Computed values

compound  space group  case  method  remark  result
monoclinic HfO2  -  Se(O) defect, charge +1, spin 1/2, on the O site with 3 Hf at a mean 2.08 Å, about C1 symmetry, nucleus: O with 4 Hf at 2.17 to 2.27 Å, 2.81 Å from the atom with the most spin  r2SCAN on HSE06 geometries  this charge is never the stable one; in a test radical the isotropic part was over 25% off the all-electron value  Fermi contact hyperfine coupling a_iso of ¹⁷O -29.1 MHz; ¹⁷O anisotropic hfi parameter (A∥ − a)/2 -10.0 MHz
baddeleyite (O2Zr)  -  Y(Zr)–Mg(Zr) complex, charge 0, spin 1/2, about C1 symmetry, nucleus: O with 1 O at 1.32 Å, 1 Mg at 2.30 Å and 1 Zr at 2.32 Å, with the most spin  PBEsol on HSE06 geometries  -  Fermi contact hyperfine coupling a_iso of ¹⁷O -17.6 MHz; ¹⁷O anisotropic hfi parameter (A∥ − a)/2 -66.1 MHz; Voronoi spin population of the atom 0.384 electrons
alpha-Al2O3  R-3c, no. 167  Ga(Al)–Cl(O) complex, charge 0, spin 1/2, about C1 symmetry, nucleus: O with 3 Al at 1.83 to 1.93 Å and 1 Ga at 1.98 Å, 1.98 Å from the atom with the most spin  r2SCAN on HSE06 geometries  this charge is never the stable one; in a test radical the isotropic part was over 25% off the all-electron value  Fermi contact hyperfine coupling a_iso of ¹⁷O -132 MHz; ¹⁷O anisotropic hfi parameter (A∥ − a)/2 -16.6 MHz
HfO4Zr  Pc, no. 7  La(Hf)–Ga(Hf) complex, polar orthorhombic phase, Hf and Zr in alternate (001) planes, charge -1, spin 1/2, about C1 symmetry, nucleus: O with 1 Ga at 1.93 Å, 1 O at 2.09 Å, 1 Zr at 2.13 Å and 1 La at 2.44 Å, 2.09 Å from the atom with the most spin  hybrid DFT (HSE06)  this charge is never the stable one  Fermi contact hyperfine coupling a_iso of ¹⁷O -75.2 MHz; ¹⁷O anisotropic hfi parameter (A∥ − a)/2 -71.3 MHz; Voronoi spin population of the atom 0.438 electrons; integrated s spin density inside the atomic PAW sphere 0.012 electrons; l = 1 component of the spin population in the atom's PAW sphere 0.376 electrons